Calculated properties

Crystal & System & Functional & Result \\
\hline
H penetration TS at PtSi(011) (Si-terminated) & axes b < a < c, the most weakly bound atom of an adsorbed layer of 10.1 H atoms/nm² (8 per cell), with the others left on the surface, between its most stable site up to 2.37 Å deep and that 2.37 to 4.73 Å deep & rev-vdW-DF2 & frozen-host vibration frequency of the hydrogen atom for the softer of its two modes transverse to the path 1103 cm-1; frequency ν of the stiffer of the two H vibrations perpendicular to the diffusion path, host held fixed 1622 cm-1 \\
atomic hydrogen occupying a subsurface interstice of silicon/titanium-terminated TiSi(210) & axes b < c < a, 1.0 H atoms/nm², most stable site up to 2.15 Å deep & rev-vdW-DF2 & frequency ν of the softest of the three localized H modes with the host held fixed 885 cm-1; middle of three vibrational eigenfrequencies with only the H atom free to move 1044 cm-1; wavenumber ν̃ of the highest of three localised hydrogen vibrations in a static lattice 1111 cm-1 \\